According to r2SCAN+DMFT at 600 K with a fixed double counting, BeMn2Dy2B7 [Pmc21] (double counting: fixed, bands: r2scan, kelvin: 600) has a relative change in ρ at one-tenth of the assumed scattering rate of 26 % and a paramagnetic DMFT electronic thermal conductivity at 600 K of 4.4 W m⁻¹ K⁻¹.
At the r2SCAN+DMFT at 600 K level, Ru2Sr3O7 [Ccce] shows a relative change in ρ at one-tenth of the assumed scattering rate of 22 % and a paramagnetic DMFT electronic thermal conductivity at 600 K of 3.2 W m⁻¹ K⁻¹.
At the r2SCAN+DMFT at 600 K with a fixed double counting level, Mn9As3Te4 [I-4m2] (double counting: fixed, bands: r2scan, kelvin: 600) shows a relative change in ρ at one-tenth of the assumed scattering rate of 2 %, a paramagnetic-state power factor at 600 K from dynamical mean-field theory of 0.1 μW/(cm K²) and a paramagnetic DMFT electronic thermal conductivity at 600 K of 1.4 W m⁻¹ K⁻¹.
At the r2SCAN+DMFT at 600 K level, Ni12O13 [R-3] (double counting: following, bands: r2scan, kelvin: 600) shows a relative change in ρ at one-tenth of the assumed scattering rate of 7 %, a paramagnetic-state power factor at 600 K from dynamical mean-field theory of 8.1 μW/(cm K²) and a paramagnetic DMFT electronic thermal conductivity at 600 K of 2.5 W m⁻¹ K⁻¹.
At the r2SCAN+DMFT at 600 K with a fixed double counting level, Mn5Fe2 [Cmmm] (double counting: fixed, bands: r2scan, kelvin: 600) shows a relative change in ρ at one-tenth of the assumed scattering rate of 6 %, a paramagnetic-state power factor at 600 K from dynamical mean-field theory of 0.5 μW/(cm K²) and a paramagnetic DMFT electronic thermal conductivity at 600 K of 13.5 W m⁻¹ K⁻¹.
At the r2SCAN+DMFT at 600 K with a fixed double counting level, Fe5Ti4Sb4 [P-43m] (double counting: fixed, bands: r2scan, kelvin: 600) shows a relative change in ρ at one-tenth of the assumed scattering rate of 60 %.
According to r2SCAN+DMFT at 600 K, W2CrScBa4O12 [R-3m] (double counting: following, bands: r2scan, kelvin: 600) has a relative change in ρ at one-tenth of the assumed scattering rate of 50 %.
According to r2SCAN+DMFT at 600 K with a fixed double counting, SmMnGa [Pnma] (double counting: fixed, bands: r2scan, kelvin: 600) has a relative change in ρ at one-tenth of the assumed scattering rate of 0.00 %, a paramagnetic-state power factor at 600 K from dynamical mean-field theory of 0.0 μW/(cm K²) and a paramagnetic DMFT electronic thermal conductivity at 600 K of 6.6 W m⁻¹ K⁻¹.
At the r2SCAN+DMFT at 600 K with a fixed double counting level, D019 PtCo3 [P63/mmc] (double counting: fixed, bands: r2scan, kelvin: 600) shows a relative change in ρ at one-tenth of the assumed scattering rate of 26 % and a paramagnetic DMFT electronic thermal conductivity at 600 K of 32.5 W m⁻¹ K⁻¹.
At the r2SCAN+DMFT at 600 K with a fixed double counting level, Cu6MnLi [Fm-3m] (double counting: fixed, bands: r2scan, kelvin: 600) shows a relative change in ρ at one-tenth of the assumed scattering rate of 23 %, a paramagnetic-state power factor at 600 K from dynamical mean-field theory of 32.4 μW/(cm K²) and a paramagnetic DMFT electronic thermal conductivity at 600 K of 22.2 W m⁻¹ K⁻¹.
According to r2SCAN+DMFT at 600 K with a fixed double counting, MnGe5Te6Se [R3m] (double counting: fixed, bands: r2scan, kelvin: 600) has a relative change in ρ at one-tenth of the assumed scattering rate of 48 %.
According to r2SCAN+DMFT at 600 K, Ni4NaO5 [C2/m] (double counting: following, bands: r2scan, kelvin: 600) has a relative change in ρ at one-tenth of the assumed scattering rate of 8 % and a paramagnetic DMFT electronic thermal conductivity at 600 K of 2.1 W m⁻¹ K⁻¹.